Hf$_{3}$S$_{2}$SeTe$_{3}$ in Cm, monoclinic, point defect Vac$_{Te}^{0}$ (site 3 of 3), 27-atom cell; HISS; density of states within about 0.4 eV of the Fermi level 0.281 states/eV per atom
Nb$_{2}$W$_{2}$Ge$_{3}$Si$_{5}$ in Pmm2, orthorhombic, point defect Bi$_{Ge}$ (site 2 of 3), 1 in 6; rSCAN (remark: doubtful: it includes the strain energy of another functional's geometry); substitution energy 2.47 eV